DFT results

bare Ru(0001) slab, reaction Hf(NMe2)4 → Hf(NMe2)3* + NMe2* (Hf(NMe2)4 = tetrakis(dimethylamido)hafnium) at a full inhibitor layer of chlorotrimethylsilane (bound by SiMe3Cl → SiC3H8Cl* + ½ H2; 1.9 per nm²), 1.57 nm² supercell by rev-vdW-DF2//r2SCAN+rVV10 (remark: not checked against measurements; other bonds change too; the inhibitors move aside, over an unknown barrier) -> reaction energy with the products still adsorbed, referenced to the separated reactants -1.73 eV
bare Si(001)-2×1 surface, reaction SiH2I2(g) → SiH2I* + I* (dissociative adsorption; the two halves go to neighbouring atoms of two dimers in one row) at whichever two nearby dimer atoms give the lowest path (bare Si and bare Si), 2.36 nm² surface cell by RPBE//r2SCAN+rVV10 (remark: not checked against measurements; a state with two lone dangling bonds may have a lower, spin-polarized form) -> reaction energy from separated reactants to product -1.65 eV